Computed values

WSeTe (P-6m2) was studied in vdW-DF2, where its volume equals 26.8 Å³/atom. Y2BiO2 (I4/mmm) (+1.5% biaxial strain in the (001) plane) was studied in r²SCAN, where its volume equals 20.6 Å³/atom.